Computed values

- Ba1 Co1 In4 in Pmma: DFT-r2SCAN states at the Fermi level 0.39 per eV per atom